Cs2IrCl4Br2 (I4/mmm) by MACE-MPA-0 (machine-learned potential) -> C44 4.68 GPa, Poisson's ratio ν$_H$ in the Hill approximation 0.264, speed of sound (longitudinal, polycrystalline) 1.914 km s⁻¹, transverse sound velocity v$_t$ of the polycrystalline aggregate 1.084 km s⁻¹, elastic-constant Debye temperature T$_D$ 109.8 K
fluorite-type platinum dialuminide, Li$_{\mathrm{Al}}$, 1/16 substitution by HISS -> density of states within about 0.4 eV of the Fermi energy 0.327 states/eV per atom
BaCoP$_2$O$_7$ (P$\bar{1}$) by HSE06 -> calculated width of the largest electronic gap close to E$_F$ 4.873 eV, calculated HOMO-LUMO gap 4.873 eV, highest spin moment of any atom 2.678 Bohr magnetons
A15 Nb₃Bi, Al on the Bi site, 1 in 8 by r2SCAN -> substitutional energy -0.71 eV
K$_2$InCl$_3$ (Immm) by HSE06 -> lattice constant a 4.512 angstrom, length of lattice vector b 6.371 angstrom, c 13.60 angstrom, mass per unit volume 2.543 g/cc, mean nearest-neighbor separation 3.174 angstrom, mean In–neighbor distance (6 nearest neighbors) 3.221 angstrom
Ru$_2$IrSi$_3$(110) (P4/mmm), 6.3 Å thick by HSEsol -> calculated band gap 0.00 eV
CsHSe(11$\bar{2}$0) (R3m), 8.4 Å thick by sX-LDA (remark: doubtful: it includes the strain energy of another functional's geometry) -> γ$_{surf}$ 0.20 J m-2
PdTe2 (P-3m1) by r2SCAN -> lattice constant a 4.067 angstrom, c 5.254 angstrom; vs lab value: a = 4.037, c = 5.132 Å (merenskyite)
TiV$_2$WN$_2$(010) (Imm2), 4.2 Å thick by r2SCAN+SOC -> density of states within about 0.2 eV of the Fermi energy 0.472 states/eV per atom
NiAu$_5$In$_4$ (C2/m) by PBEsol -> atomic volume 19.9 Å³ per atom
Rb3NiO2 (P42/mnm), (100) surface, 12.5 Å film by PBEsol -> γ$_{surf}$ 0.40 J m-2
Au2AgSn (P4/mmm), Pt substituting for Ag, 1 in 8 by PBEsol -> substitutional energy -0.10 eV
Sr$_5$MgIn$_4$(110) (P4/mmm), 8.6 Å thick by HSE06 -> electron work function 3.19 eV
Mg$_3$YZn$_3$(0001) (P6$_3$/m), 6.8 Å thick by PBEsol -> density of states within about 0.2 eV of the Fermi energy 0.698 states/eV per atom
CaGa$_3$Al (I4mm), Va$_{\mathrm{Ca}}^{0}$, 25-atom supercell, referenced to the pure elements by LDA (remark: doubtful: it includes the strain energy of another functional's geometry) -> E$_{form}$ 2.67 eV
MgRuAs (Pnma), Va$_{\mathrm{Ru}}^{0}$, calculated in a cell of 24 atoms by HSE06 -> density of states within about 0.4 eV of the Fermi energy 0.321 states/eV per atom
YPdZnGe$_2$ (I$\bar{4}$m2), Sb$_{\mathrm{Ge}}$, 1/10 substitution by r2SCAN -> density of states within about 0.4 eV of the Fermi energy 0.211 states/eV per atom
Hg4SSe2Te (Pmm2), As substituting for Se, 1 in 8 by r2SCAN -> lattice constant a 4.374 angstrom, length of lattice vector b 8.777 angstrom, c 6.213 angstrom, ⟨d$_{NN}$⟩ (dopant site, 4-fold coordination) 2.556 angstrom, relative change in volume per atom -0.496 %
CaY$_2$Pd(110) (P4/mmm), 7.5 Å thick by r2SCAN -> γ$_{surf}$ 0.80 J m-2
Pt$_3$SSe$_3$Te$_2$(010) (Cm), 7.8 Å thick by r2SCAN (remark: doubtful: it includes the strain energy of another functional's geometry) -> γ$_{surf}$ 0.91 J m-2
Ir$_2$Cu$_3$Al$_5$ (C2/m), Zn$_{\mathrm{Cu}}$ (10-fold site), 1/12 substitution by r2SCAN -> substitutional energy 0.11 eV
Pd$_{14}$AuBi (P4/mmm) by r2SCAN -> lattice constant a 5.613 angstrom, c 7.917 angstrom
rock-salt GaTe (Fm-3m), Co substituting for Ga, 1 in 16 by PBEsol -> density of states within about 0.4 eV of the Fermi energy 0.400 states/eV per atom
Ni$_3$Au$_2$CuSn$_6$(11$\bar{2}$0) (P$\bar{3}$1m), 3.5 Å thick by PBEsol (remark: doubtful) -> density of states within about 0.2 eV of the Fermi energy 0.670 states/eV per atom